Simulation summary

At the r2SCAN level, potassium diffusion via vacancies in ZrSi2 [Cmcm] (on Si's site, paired with a Si vacancy, axes c < a < b) shows a QTAIM charge of K in the ground-state configuration of 0.56 e, a magnetic moment of K in the lowest-energy state of 0 Bohr magnetons, a ground-state relaxation volume of 10.2 Å³, a shortest K-Zr distance in the lowest-energy state of 2.76 angstrom and a shortest K-Si distance in the lowest-energy state of 2.99 angstrom.
According to r2SCAN, the complex formed by carbon replacing oxygen and molybdenum replacing indium (CO–MoIn) in bixbyite In2O3 (most stable configuration of each charge state) (remark: not checked against measurements) has a V_rel (q = +1, EF = VBM) of -1.5 Å³, a relaxation volume at charge +1, Fermi level at the bottom of the conduction band of 3.9 Å³, a minimum dE_f/dε over defect orientations for biaxial tensile strain in the (001) plane, q = +1, EF at the VBM of 12 meV/%, a max. slope of formation energy vs. (001) biaxial tensile strain across orientational variants of the defect, q = +1, EF = VBM of 21 meV/%, a lowest slope of formation energy vs. tensile strain among defect orientations, uniaxial stress along [110], charge +1, Fermi level at the valence band maximum of -19 meV/% and a maximum strain derivative of the defect formation energy over orientations, uniaxial tension along [110], charge state +1, Fermi level at the VBM of 28 meV/%.
At the r2SCAN+rVV10 level, wurtzite Al0.75Sc0.25N with Si on 4.17% of the cation sites and C on 4.17% of the anion sites (stress-free, single Al34Sc12Si2C2N46 special quasirandom structure, collective polarization reversal through the hexagonal-BN-like intermediate) shows an average anion displacement relative to the cations of 1.082 angstrom and an average dynamical charge per anion along the switching path of -3.06 e.
At the r2SCAN on r2SCAN+rVV10 geometries level, a C atom (in C5H8O2; bonded to 2 C and O) of reacted acetylacetone (enol) (turned into C6H11O2 (with CH3 from the slab, on Si)) on a-SiO2 with 2.1 OSiMe3/nm² and 2.1 OH/nm² (at a coverage of 0.69/nm²) (remark: one small patch, and a learned potential made the glass; the surface is metastable, as it has a lower form; other products may be lower) shows a Bader charge on C in the ground state of 0.55 e, an atoms-in-molecules (AIM) charge on C with the core vacancy present and its charge counted of -0.61 e and an adsorbate Bader electron gain in the core-hole state (overstates charge transfer) of 0.17.
According to HSE06 on r2SCAN geometries, a Zn atom (neighbours O at 1.87, 1.92 and 1.98 Å; nearest metal In at 2.68 Å; 2.61 Å from the defect) at an O vacancy holding one H (charge 0; as H on metal; the missing O was bonded to 2 In, 1 Ga and 1 Zn; nearest metals Ga at 1.8 Å, In at 2.0 Å, In at 2.5 Å, Zn at 2.6 Å and In at 3.2 Å) in amorphous InGaZnO4 of low density (5.53 g/cm³) (remark: not checked against measurements; a learned potential made the glass; the isotropic part lacks core polarization; this form is never the stable one in HSE06) has an A_iso(⁶⁷Zn) of 85.0 MHz, a principal value of A(⁶⁷Zn) with the smallest magnitude of 73.0 MHz, an intermediate-magnitude principal value of the ⁶⁷Zn hyperfine tensor of 78.0 MHz and a zinc-67 principal hyperfine parameter A of largest magnitude of 104 MHz.
According to harmonic transition-state theory on RPBE//rev-vdW-DF2, the reaction SiH2SiH2* → 2 SiH2* on Ni-terminated δ-Ni2Si(100) (axes b < a < c) precovered with 13.4 Si per nm² (slab cell with a surface area of 1.05 nm²) (remark: the barrier may be too high, as the path starts above the reactants' lowest state; the saddle has no imaginary mode on a rigid slab) has a log10 of the reverse rate coefficient in s⁻¹ per surface site at 300 °C, for unit coverages of the reacting species of 3.3.
According to transition-state theory on RPBE//r2SCAN+rVV10, the etch step H(g) → H (on the site's own C), with the surface's Si-C (the named bond) parted, which frees CH4 (the first reaction of H• near the C-Si back bond of (*Si)CH3; once the site has reacted with 2 H2) on H/4H-SiC(000-1) at a coverage of one H on every surface C site (A_cell = 0.98 nm²) (remark: r2SCAN+rVV10 missed its lab check on barriers; another bond may react more easily; on the hexagonally stacked one of this polytype's two terraces; semilocal DFT tends to lower or remove radicals' barriers) has a log10 of the reaction rate per free site in s⁻¹ from the gas phase at 1 Torr and 25 °C of 1.0, a log10 of the reaction rate per free site in s⁻¹ from the gas phase at 1 Torr and 250 °C of 2.9 and a log10 of the reaction rate per free site in s⁻¹ from the gas phase at 1 Torr and 600 °C of 3.9.
At the B3LYP-D4/C-PCM level, Si–H bond cleavage by water, assisted by aqueous NH3, in SiH2(SiH3)-H (a cluster model of Si) (microsolvated by 3 extra waters, 1 mol/L etchant, associative route) (remark: this method missed its lab check) shows a Gibbs energy change at 25 °C on going from the structure at the foot of the ωB97M-V barrier to the one at its top of 98.4 kJ mol⁻¹.
According to RPBE on r2SCAN geometries, Sn impurity in MoP [P-6m2] (element-rich limits at μi = μi(pure element) or where a vacancy formation energy reaches zero, other compounds neglected) (remark: the same calculation in r2SCAN missed its lab check; this route is in doubt) has a Mo-rich equilibrium activation enthalpy of diffusion via V_Mo, with its most stable site as the zero of energy of 8.18 eV and a Q (V_Mo mechanism, equilibrium, P-rich, from the most stable site) of 4.42 eV.
At the rev-vdW-DF2 level, Mg_B–V_N complex in free-standing monolayer h-BN (remark: such values missed their lab check) shows an E(0/1+) - E_VBM of -0.40 eV, a vacuum-referenced (+1/0) charge transition level of -6.38 eV, an E(1−/0) - E_VBM of 3.59 eV and a vacuum-referenced (0/-1) charge transition level of -2.38 eV.
At the HSE06 level, Si on Se's site in free-standing monolayer 1T-ZrSe2 (remark: a carrier spreads over the cell; such sites, shapes and spins missed their lab check) shows a μ_spin, net, at charge +1 of 1 Bohr magnetons, a distance from Si to the nearest Se atom, charge state q = +1 of 2.40 angstrom and an atomic charge of Si by Bader partitioning, total charge +1 of 0.21 e.
According to r2SCAN ΔSCF on r2SCAN+rVV10 geometries, a Cl atom (bonded to 3 W of the surface) of reacted SiCl2 (split into ClSi (on W) and Cl (on W)) on pristine tungsten (110) substrate (at a coverage of 0.88/nm²) (remark: not checked against measurements; other products may be lower) has a Cl 2p3/2 binding energy shift relative to Cl bonded to Si in gas-phase SiCl2 (work function of the adsorbate-free surface added) of -1.65 eV, a Cl 2p3/2 BE shift, initial-state part (adsorbate-free surface WF added, reference: Cl bonded to Si in gas-phase SiCl2) of 1.47 eV and a Cl 2p3/2 BE shift due to final-state effects, referenced to Cl bound to Si in SiCl2 vapor (WF of the adsorbate-free surface added to the BE) of -3.12 eV.